Simulation summary

Q: What does DFT-PBEsol give for orthorhombic Zn$_{2}$Cd$_{3}$SSe$_{4}$ (Imm2)?
A: The average electron effective mass is 0.08 m_0.

Q: What does rev-vdW-DF2 give for trigonal Ga$_{5}$Al$_{3}$TeSe$_{7}$ (P3m1) (-0.75% biaxial strain in the (0001) plane) (remark: doubtful)?
A: The average electron effective mass is 0.13 m_0.

Task: estimate the DFT-PBEsol result for trigonal CaB$_{2}$O$_{3}$F$_{2}$ (P31m).
Answer: average electron effective mass 0.62 m_0

Q: What does DFT-r2SCAN give for CdAlCl5 (Immm)?
A: The average electron effective mass is 0.29 m_0.

Q: What does DFT-PBEsol give for rhombohedral Rb$_{3}$SbF$_{6}$ (R3) (+2% biaxial strain in the (0001) plane) (remark: doubtful)?
A: The average electron effective mass is 2.29 m_0.

Q: What does SCAN give for Ga5AlP5As (P3m1) (remark: doubtful)?
A: The average electron effective mass is 0.31 m_0.

Task: estimate the DFT (LDA) result for hexagonal OsO$_{2}$F$_{4}$ (P6$_{1}$) (+1.5% biaxial strain in the (0001) plane, other dimensions held).
Answer: average electron effective mass 2.74 m_0

Q: What does DFT (LDA) give for orthorhombic Al$_{8}$P$_{5}$Sb$_{3}$ (Amm2) (remark: doubtful)?
A: The average electron effective mass is 0.33 m_0.

Task: estimate the DFT-r2SCAN result for monoclinic Zr$_{4}$Fe$_{2}$Pt$_{2}$SbAs$_{3}$ (C2) (-1.5% biaxial strain in the (100) plane) (remark: doubtful).
Answer: average electron effective mass 0.62 m_0

Task: estimate the DFT-r2SCAN result for trigonal Cd$_{2}$Zn$_{4}$S$_{5}$Te (P3) (-4.5% biaxial strain in the (0001) plane).
Answer: average electron effective mass 0.17 m_0

Task: estimate the rev-vdW-DF2 result for Sc2Si4O11 (P-1) (-1.6% uniaxial strain along [100]).
Answer: average electron effective mass 1.25 m_0

Q: What does DFT-PBEsol give for LaGaB2O6 (R-3)?
A: The average electron effective mass is 1.46 m_0.

Q: What does rVV10 give for monoclinic SbSe$_{2}$ (C2/m) (-2% biaxial strain in the (001) plane) (remark: doubtful)?
A: The average electron effective mass is 0.23 m_0.

Task: estimate the DFT-r2SCAN result for Zn3SSeTe (Imm2) (+1.5% uniaxial strain along [010]).
Answer: average electron effective mass 0.14 m_0

Q: What does r2SCAN+D3(BJ)-ATM give for orthopyroxene magnesium metagermanate (-1.5% biaxial strain in the (001) plane)?
A: The average electron effective mass is 0.40 m_0.

Q: What does DFT-PBEsol give for Y3AlTe6 (R-3) (remark: doubtful: the gap is so narrow that the bands may be inverted)?
A: The average electron effective mass is 0.41 m_0.